Crystal & Space group & System & Functional & Remark & Result & measured \\
\hline
TaSc2Ba3O9 & P-3m1 & point defect Ba_Sc^0, 30 atoms/cell & r²SCAN & - & mean radial displacement of the defect's first coordination shell (positive outward) 0.257 Å; maximum host-atom displacement Δr_max 0.813 Å & - \\
Cu2UP2O10 & C2/m & - & HISS & doubtful & theoretical maximum gap around the Fermi energy 5.008 eV & - \\
TaSn2SSe5 & Cm & neutral Li interstitial, 27-atom cell, from the pure elements & N12 & doubtful: it includes the strain energy of another functional's geometry & E_f -1.59 eV & - \\
TiPt5 & Cmmm & (100) surface, 5.8 Å film & AM05 & - & WF 4.98 eV & - \\
GaTi2N (11-20) & R3m & 8.9 Å thick film & BEEF-vdW & doubtful: it includes the strain energy of another functional's geometry & surface energy σ 2.12 J m-2 & - \\
PtPdTa6 & Pm-3 & - & MACE-MPA-0 (machine-learned potential) & - & formation energy per atom -0.31 eV per atom & - \\
1T-TiTe2 & P-3m1 & - & r2SCAN+D3(BJ) & - & cell parameter a 3.780 Å; c-axis length 6.542 Å; volumetric mass density 6.216 g/cm3; mean nearest-neighbour distance 2.762 Å; average spacing between adjacent layers 6.542 Å & a = 3.764 Å (CdI2 type, X-ray diffraction), density = 6.28 g/cm³ \\
Fe6ZrP4 & P-6m2 & point defect V_P^0 (9-fold site), 33-atom cell, chemical potentials of the pure elements & MACE-MPA-0 (machine-learned potential) & - & E_f 3.81 eV & - \\
Nb2PtNi & I4/mmm & neutral Nb vacancy, 36-atom cell & PBEsol & - & D(E) averaged from about 0.4 eV below to about 0.4 eV above EF 0.806 states/eV per atom & - \\
AlAgSr2 (010) & P21/m & 4.7 Å thick film & r2SCAN+SOC & - & WF 2.69 eV & - \\
MgCd4ZnTe6 & P3m1 & Sb substituting for Te (site 5 of 6), 4.17% Sb & r²SCAN & - & cell parameter a 4.551 Å; c-axis length 22.64 Å; average of the 4 shortest interatomic distances from the doping site 2.779 Å; volume change per atom -0.145 % & - \\
NbMo2VSe8 & P-6m2 & point defect v_Se^0 (site 1 of 4), 36 atoms/cell & rVV10 & - & mean radial displacement of the defect's first coordination shell (positive outward) 0.068 Å; maximum host-atom displacement Δr_max 0.164 Å & - \\
SnGaIr2Ba & P4/nmm & - & MACE-MPA-0 (machine-learned potential) & - & C44 38.32 GPa; νH 0.360; speed of sound (longitudinal, polycrystalline) 3.503 km s⁻¹; transverse acoustic velocity vT in polycrystalline form 1.640 km s⁻¹; Debye temperature from elastic wave velocities 195.3 K & - \\
Nb2MoN3 & P-6m2 & O substituting for N (site 2 of 3), 1 in 24 & PBEsol & - & D(E) averaged from about 0.4 eV below to about 0.4 eV above EF 0.436 states/eV per atom & - \\
Ti4N3 & I4/mmm & - & r2SCAN+rVV10 & - & formation energy per atom -1.80 eV per atom & - \\
FeTi2Si2 & C2/m & - & SG4 & doubtful: the average over energy may be far from the value at the Fermi level itself, and can even change the other way & D(E) averaged from about 0.4 eV below to about 0.4 eV above EF 0.681 states/eV per atom & - \\
In3Ga5As8 & Pm & Cd substituting for In (site 1 of 3), 1 in 6 & MS0 & doubtful: it includes the strain energy of another functional's geometry & substitution energy E_sub 0.85 eV & - \\
hawleyite (CdS) & - & point defect Fe_Cd, 1 in every 16 substituted & r²SCAN & - & total spin moment ms of the cell 4 μ_B; largest local spin magnetic moment μ_spin 3.447 μ_B & - \\
ScTiCu4Al2 & P4/mmm & - & r²SCAN & - & cell parameter a 4.283 Å; c-axis length 6.086 Å & - \\
HgCd2SeTe2 & P3m1 & point defect V_Hg^0 (site 1 of 2), 36 atoms/cell & LDA & - & theoretical ε(lowest unoccupied) − ε(highest occupied) 0.000 eV & - \\
InZn2Ba4 (10-11) & R-3m & 4.9 Å thick film & vdW-DF & doubtful: it includes the strain energy of another functional's geometry & surface energy σ 0.61 J m-2 & - \\
Pb3SeTe2 (110) & P4/nmm & 9.6 Å thick film & HSE06 & - & theoretical Eg (direct) 1.144 eV & - \\
In6N2P3As & P3m1 & point defect S_N (site 2 of 2), 1 in every 8 substituted & HSE06 & - & theoretical ε(lowest unoccupied) − ε(highest occupied) 0.000 eV & - \\
Ga2Pt2ScCa (11-20) & P-3m1 & 6.6 Å thick film & r²SCAN & - & theoretical energy gap 0.00 eV & - \\